* Mo₄S₃Se₅ (P3m1), Mo-site Nb (site 1 of 4), 1 out of 12: PBEsol (remark: doubtful) net spin moment of the cell 0.015 μB, largest spin moment on one atom 0.004 μB